First-principles data

We ran HISS on VMn2Si (Fm-3m) (at 7.5 GPa) and found that its calculated electronic band gap is 0.00 eV.
We ran AM05 on BaSrPd2Ag (C2) and found that its calculated electronic band gap is 0.00 eV.